Computed values

Q: What does transition-state theory on r2SCAN+rVV10 give for the reaction O-H* + Hf(OtBu)4 → O-Hf(OtBu)3* + tBuOH (Hf(OtBu)4 = tetrakis(tert-butoxo)hafnium) at a full inhibitor layer of bis(dimethylamino)dimethylsilane (bound by SiMe2(NMe2)2 + H* → SiC4H12N* + C2H7N; 2.1 per nm²), less one molecule per cell, on amorphous SiO2 with 4.1 OH per nm² (1.45 nm² cell, gas at 10 Pa) (remark: not checked against measurements; crowded by its periodic images; one patch of a glass that a learned potential made; the reference layer relaxed to a lower form; the slab has a lower form; with estimated vibrations)?
A: The activation energy for reaction out of the adsorbed state from the Arrhenius equation at 250 °C is 0.52 eV, the log10 of the frequency factor for reaction of the adsorbed molecule in s⁻¹ at 250 °C is 11.6 and the log10 of the rate constant from the adsorbed state in s⁻¹ at 250 °C is 6.6.

Task: estimate the transition-state theory on HSE06-D3(BJ)//r2SCAN+rVV10 result for the reaction N-H* + IiPr → N* and (IiPr·H)* (IiPr = 1,3-diisopropylimidazol-2-ylidene) on amorphous Si3N4 with 4.3 NH2 and 4.3 NH per nm² (2.33 nm² cell, gas at 10 Pa) (remark: r2SCAN+rVV10 missed its lab check on sticking probabilities; its edge-sharing tetrahedra may be unusually reactive; one patch of a glass that a learned potential made; the slab has a lower form).
Answer: activation energy for reaction out of the adsorbed state from the Arrhenius equation at 250 °C 0.45 eV, log10 of the rate constant from the adsorbed state in s⁻¹ at 250 °C 7.9, log10 of the rate constant of the reverse reaction in s⁻¹ at 250 °C 12.1 and log10 of the forward rate per site in s⁻¹ at 250 °C, ignoring the reverse reaction 4.2

Q: What does transition-state theory on optB88-vdW//r2SCAN+rVV10 give for the reaction [C6H5S]* + MoCl5 → Cl* + [C6H5S]MoCl4 at a full inhibitor layer of benzenethiol (bound by PhSH + OH* → C6H5S* + H2O; 2.7 per nm²) on a-Al<sub>2</sub>O<sub>3</sub> (7.2 OH/nm²) (1.11 nm² cell, gas at 10 Pa) (remark: not checked against measurements; a higher saddle may lie on the way; a lower path may exist; from a constrained structure, not a true saddle; one patch of a glass that a learned potential made; the slab has a lower form; the top may be a constrained point on the way into the layer; with estimated vibrations)?
A: The activation energy for reaction out of the adsorbed state from the Arrhenius equation at 400 °C is 1.08 eV, the log10 of the rate constant from the adsorbed state in s⁻¹ at 400 °C is 6.9 and the log10 of the reactive sticking coefficient at 400 °C is -0.2.

Task: estimate the transition-state theory on optB88-vdW//r2SCAN+rVV10 result for the reaction Ru(EtCp)2 → Ru(EtCp)* + EtCp* (Ru(EtCp)2 = bis(ethylcyclopentadienyl)ruthenium) at a full inhibitor layer of benzenethiol (bound by PhSH → C6H5S* + ½ H2; 5.4 per nm²) on bare Cu(111) slab (1.48 nm² cell, gas at 10 Pa) (remark: not checked against measurements; a surface atom is drawn up, over an unknown barrier; from a constrained structure, not a true saddle; with estimated vibrations).
Answer: activation energy for reaction out of the adsorbed state from the Arrhenius equation at 250 °C 3.43 eV, log10 of the rate constant from the adsorbed state in s⁻¹ at 250 °C -19.2 and log10 of the reactive sticking coefficient at 250 °C -30.6

Q: What does transition-state theory on r2SCAN+rVV10 give for the reaction [C5H7O2]* + Ru(C6H6)(chd) → [C5H7O2]Ru(C6H6)* + chd (Ru(C6H6)(chd) = (benzene)(1,3-cyclohexadiene)ruthenium) at a full inhibitor layer of acetylacetone (enol) (bound by Hacac → C5H7O2* + ½ H2; 3.4 per nm²) on TiN (100), bare (1.78 nm² cell, gas at 10 Pa) (remark: not checked against measurements; from a constrained structure, not a true saddle; its electronic state is in doubt; with estimated vibrations)?
A: The activation energy for reaction out of the adsorbed state from the Arrhenius equation at 250 °C is 5.34 eV, the log10 of the frequency factor for reaction of the adsorbed molecule in s⁻¹ at 250 °C is 13.0 and the log10 of the rate constant from the adsorbed state in s⁻¹ at 250 °C is -38.4.

Q: What does transition-state theory on optB88-vdW//r2SCAN+rVV10 give for the reaction HfCl4 → HfCl3* + Cl* at a full inhibitor layer of trichloro(propyl)silane (bound by Si(nPr)Cl3 → SiC3H7Cl* + 2 Cl*; 1.3 per nm²) on bare Ru(0001) slab (1.57 nm² cell, gas at 10 Pa) (remark: not checked against measurements; a higher saddle may lie on the way; the inhibitors move aside, over an unknown barrier; with estimated vibrations)?
A: The activation energy for reaction out of the adsorbed state from the Arrhenius equation at 250 °C is 0.43 eV, the log10 of the rate constant from the adsorbed state in s⁻¹ at 250 °C is 8.9, the log10 of the rate constant of the reverse reaction in s⁻¹ at 250 °C is 5.3 and the log10 of the forward rate per site in s⁻¹ at 250 °C, ignoring the reverse reaction is 4.1.

Task: estimate the transition-state theory on r2SCAN+rVV10 result for the reaction HfCp(NMe2)3 → C11H22HfN3* + H* (by C-H scission; HfCp(NMe2)3 = (cyclopentadienyl)tris(dimethylamido)hafnium) at a full inhibitor layer of 1,2,4-triazole (bound by triazole → C2H3N3*; 2.7 per nm²) on bare W(110) slab (1.48 nm² cell, gas at 10 Pa) (remark: not checked against measurements; with estimated vibrations).
Answer: activation energy for reaction out of the adsorbed state from the Arrhenius equation at 250 °C 0.62 eV, log10 of the frequency factor for reaction of the adsorbed molecule in s⁻¹ at 250 °C 8.2, log10 of the rate constant from the adsorbed state in s⁻¹ at 250 °C 2.2 and log10 of the reactive sticking coefficient at 250 °C -6.3

Q: What does transition-state theory on ωB97M-V//r2SCAN+rVV10 give for the reaction OH* + triazole → C2H2N3* + H2O (triazole = 1,2,4-triazole) on a-HfO<sub>2</sub> (6.7 OH/nm²) (1.19 nm² cell, gas at 10 Pa) (remark: r2SCAN+rVV10 missed its lab check on sticking probabilities; a lower path may exist; one patch of a glass that a learned potential made)?
A: The activation energy for reaction out of the adsorbed state from the Arrhenius equation at 250 °C is 0.74 eV, the log10 of the rate constant from the adsorbed state in s⁻¹ at 250 °C is 5.6, the log10 of the rate constant of the reverse reaction in s⁻¹ at 250 °C is 12.7 and the log10 of the reactive sticking coefficient at 250 °C is -0.1.

Q: What does transition-state theory on rev-vdW-DF2//r2SCAN+rVV10 give for the reaction MoCl5 → MoCl4* + Cl* at a full inhibitor layer of bis(dimethylamino)dimethylsilane (bound by SiMe2(NMe2)2 → SiC6H17N2* + ½ H2; 1.2 per nm²) on bare Pt(111) slab (1.67 nm² cell, gas at 10 Pa) (remark: not checked against measurements; its electronic state is in doubt; with estimated vibrations)?
A: The activation energy for reaction out of the adsorbed state from the Arrhenius equation at 400 °C is 0.22 eV, the log10 of the rate constant from the adsorbed state in s⁻¹ at 400 °C is 11.5, the log10 of the rate constant of the reverse reaction in s⁻¹ at 400 °C is 11.6 and the log10 of the forward rate per site in s⁻¹ at 400 °C, ignoring the reverse reaction is 4.1.